Simulation summary

Compound; Space group; System; Functional; Remark; Result; measured
BaZnSb2; P4/nmm, #129; -; r2SCAN; -; "unit cell dimension a 4.470 angstrom; lattice constant c 12.18 angstrom; density 6.091 g/cm³; average distance from each atom to its closest neighbor 3.057 angstrom; shortest Ba–X distance (X in the first shell) 3.564 angstrom; maximum distance from Ba to its first-shell neighbors 3.947 angstrom"; BaZnSb2 (SrZnBi2 type, I4/mmm): density 6.12 g/cm³ (single crystal, X-ray density, X-ray diffraction)
LiCa2AgCl6; R3; at 2 GPa; vdW-DF; -; theoretical minimum direct energy gap 4.030 eV; -
Ba2HgAsBi; Cmc2_1, #36; -; AM05; doubtful: it includes the strain energy of another functional's geometry; ΔHf -0.83 eV per atom; -
ordered Cd0.2Hg0.6Mg0.2Se; C222, #21; -; r2SCAN; -; ΔHf -0.58 eV per atom; -
Ta2MoSiC4; P3m1, #156; -; r2SCAN; -; V/N 12.9 Å³ per atom; -
InSH; Pm, #6; -2% [001] uniaxial strain; rev-vdW-DF2; -; theoretical electronic band gap 1.77 eV; -
VPd6In; P4/mmm; at 10 GPa; r2SCAN; -; "unit cell dimension a 3.864 angstrom; lattice constant c 7.757 angstrom; density 11.53 g/cm³; average distance from each atom to its closest neighbor 2.690 angstrom; shortest In–X distance (X in the first shell) 2.732 angstrom; maximum distance from In to its first-shell neighbors 2.799 angstrom"; -
Li14MnCuO9; P3; +3% biaxial strain in the (0001) plane; r2SCAN+rVV10; doubtful: the cells may be in different spin or electronic states, so their differences needn't come from the stated change; "mean density of states in a window of roughly ±0.4 eV centred on EF 0.197 states/eV per atom; spin polarisation in the vicinity of the Fermi level 17.95 %; max. atomic spin moment ms 3.771 μ_B"; -
CsOsF6; R-3m, #166; -; PBEsol; -; bulk modulus B 15 GPa; -
Al2Te3; I4_1md, #109; +3.6% [110] uniaxial strain; HSE06; -; theoretical electronic band gap 2.41 eV; unstrained Al2Te3 (phase not stated): band gap 2.5 eV
LuGaSn2; P4/nmm, #129; -; r2SCAN+rVV10+SOC; -; mean density of states in a window of roughly ±0.2 eV centred on EF 0.360 states/eV per atom; -
Mn3PtPdNi7; Pmmm, #47; -; WC; -; "mean density of states in a window of roughly ±0.4 eV centred on EF 1.085 states/eV per atom; spin polarisation in the vicinity of the Fermi level 4.81 %; max. atomic spin moment ms 3.261 μ_B"; -